Task: estimate the DFT (PBE) result for indium gold oxide (InAuO) (Cmme) (at p = 3 GPa).
Answer: lattice constant a 6.275 angstrom, lattice constant b 8.553 angstrom, c lattice constant 4.459 angstrom, D_calc 9.097 g cm⁻³, mean distance to the closest neighbouring atom 2.132 angstrom and shortest center-to-vertex distance in the In coordination polyhedron 2.337 angstrom

Q: What does PBE+D3(BJ) give for In2S3 (indium sulfide) (R-3m) ((0001) plane strained biaxially by -1.5%)?
A: The lattice constant a is 3.752 angstrom, the c lattice constant is 26.72 angstrom, the D_calc is 4.982 g cm⁻³, the mean distance to the closest neighbouring atom is 2.569 angstrom, the shortest center-to-vertex distance in the In coordination polyhedron is 2.509 angstrom and the longest In–X distance (X = first-shell neighbor) is 2.809 angstrom.
In the lab, unstrained In2S3 (β, I41/amd) shows a density of 4.613 g/cm³ (single crystal).

Q: What does DFT (PBE) give for CoNiO2 (R-3m) (+1.2% biaxial strain in the (11-20) plane)?
A: The lattice constant a is 2.928 angstrom, the c lattice constant is 15.33 angstrom, the D_calc is 6.637 g cm⁻³, the mean distance to the closest neighbouring atom is 2.096 angstrom, the shortest center-to-vertex distance in the Co coordination polyhedron is 2.112 angstrom and the longest Co–X distance (X = first-shell neighbor) is 2.152 angstrom.

Q: What does DFT (PBE) give for W3GeSi5 (Cm)?
A: The lattice constant a is 8.568 angstrom, the lattice constant b is 3.246 angstrom, the c lattice constant is 9.747 angstrom, the D_calc is 10.12 g cm⁻³, the mean distance to the closest neighbouring atom is 2.618 angstrom and the cell angle beta (conventional cell) is 112.3 deg.

Q: What does DFT (PBE) give for GeFe2O4 (Fd-3m) (at 3 GPa)?
A: The lattice constant a is 8.406 angstrom, the D_calc is 5.553 g cm⁻³, the mean distance to the closest neighbouring atom is 1.887 angstrom, the shortest center-to-vertex distance in the O coordination polyhedron is 1.796 angstrom, the longest O–X distance (X = first-shell neighbor) is 1.796 angstrom and the (V − V0)/V0 is -1.653 %.
When GeFe2O4 (brunogeierite, Fd-3m) at ambient pressure is measured, the density is 5.51 g/cm³ (calculated from X-ray cell). When GeFe2O4 (spinel, Fd-3m) at ambient pressure is measured, a = 8.411 Å.

Task: estimate the DFT (PBE) result for a sheet of ScAsSe2Te.
Answer: lattice constant a 3.940 angstrom, mean distance to the closest neighbouring atom 2.738 angstrom and separation of the outermost nuclei along the surface normal 6.439 angstrom

Task: estimate the r2SCAN meta-GGA result for 4H-zinc sulfide ((0001) plane strained biaxially by +3%).
Answer: lattice constant a 3.922 angstrom, c lattice constant 12.24 angstrom, D_calc 3.969 g cm⁻³, mean distance to the closest neighbouring atom 2.344 angstrom, shortest center-to-vertex distance in the Zn coordination polyhedron 2.342 angstrom and longest Zn–X distance (X = first-shell neighbor) 2.376 angstrom
As measured, unstrained ZnS (4H, P63mc) has a = 3.81, c = 12.45 Å. As measured, unstrained ZnS (phase not stated) has a density of 4.08 g/cm³ (CVD).

Q: What does DFT (PBEsol) give for strontium zirconium ruthenium oxide (Sr2ZrRuO6) (I4/m) (+0.8% [001] uniaxial strain)?
A: The lattice constant a is 5.617 angstrom, the c lattice constant is 8.137 angstrom, the D_calc is 5.995 g cm⁻³, the mean distance to the closest neighbouring atom is 2.112 angstrom, the shortest center-to-vertex distance in the Zr coordination polyhedron is 2.062 angstrom and the longest Zr–X distance (X = first-shell neighbor) is 2.080 angstrom.

Q: What does PBE+U give for rhodium cobalt oxide (RhCo3O6) (Pc)?
A: The lattice constant a is 5.404 angstrom, the lattice constant b is 5.090 angstrom, the c lattice constant is 7.357 angstrom and the cell angle beta (conventional cell) is 95.10 deg.

Task: estimate the DFT (PBEsol) result for potassium tantalum niobium oxide (K3TaNb2O9) (P4mm) (+2% [110] uniaxial strain).
Answer: lattice constant a 4.004 angstrom, c lattice constant 12.02 angstrom, D_calc 5.413 g cm⁻³, mean distance to the closest neighbouring atom 2.122 angstrom, shortest center-to-vertex distance in the Nb coordination polyhedron 1.900 angstrom and longest Nb–X distance (X = first-shell neighbor) 2.104 angstrom

Task: estimate the DFT (PBE) result for MgSiO3 (R3c) (+1.5% uniaxial strain along [0001]).
Answer: lattice constant a 4.866 angstrom, c lattice constant 12.76 angstrom, D_calc 3.824 g cm⁻³, mean distance to the closest neighbouring atom 1.820 angstrom, shortest center-to-vertex distance in the Mg coordination polyhedron 2.017 angstrom and longest Mg–X distance (X = first-shell neighbor) 2.130 angstrom
Experiment gives unstrained MgSiO3 (enstatite, Pbca) a density of 3190 kg/m³.

Task: estimate the PBE+D3(BJ) result for CdI2-type platinum diselenide ((0001) plane strained biaxially by -3%).
Answer: lattice constant a 3.659 angstrom, c lattice constant 5.043 angstrom, D_calc 10.03 g cm⁻³, mean distance to the closest neighbouring atom 2.504 angstrom, shortest center-to-vertex distance in the Se coordination polyhedron 2.504 angstrom and longest Se–X distance (X = first-shell neighbor) 2.504 angstrom
In the lab, unstrained PtSe2 (P-3m1) shows a density of 9.53 g/cm³. In the lab, unstrained PtSe2 (trigonal, C6, P-3m1) shows a = 3.724, c = 5.062 Å.